Computed values

When the reaction O-H* + Si3H8 → O-SiH2(SiH3)* + SiH4 on amorphous Al₂O₃ with 7.2 OH per 100 Å² of surface (1.11 nm² surface unit cell) is calculated with optB88-vdW//r2SCAN+rVV10 (remark: not checked against measurements; one patch of a glass that a learned potential made; other bonds change too; the slab has a lower form), the reaction energy (from the separated reactants to the adsorbed products) is -1.83 eV, the reaction energy (from the separated reactants to the separated products) is -1.42 eV and the desorption energy of the gaseous product is 0.42 eV.
When the surface step SiCl₂F(ads) → SiCl₂(ads) + F(ads) on CsCl-structured RuSi(110) with mixed Ru/Si termination is calculated with r2SCAN+rVV10//rev-vdW-DF2 (remark: not checked against measurements), the reaction energy (each species adsorbed separately) is 0.88 eV.
When Ru(C2H5)F4* + H* → RuF4* + C2H6* on Al-terminated RuAl(100) is calculated with RPBE//rev-vdW-DF2 (remark: this method puts whole depositions too far uphill), the reaction energy (each species adsorbed separately) is -0.38 eV.
When the reaction SiH2Cl* → SiH2* + Cl* (decomposition of an adsorbed fragment; the group's Cl moves to a surface Si atom that is three or more bonds from its site, and its Si atom bonds to a surface Si atom that is two bonds from its site) at the two atoms of one dimer (Si-SiH2Cl and Si-Cl) on otherwise clean Si(001)-2×1 with one Ge atom in the nearest top site of the same kind that isn't bonded to the site (surface cell area 2.36 nm²) is calculated with RPBE//r2SCAN+rVV10 (remark: not checked against measurements; the path was followed in a higher electronic state), the reaction energy is -0.32 eV.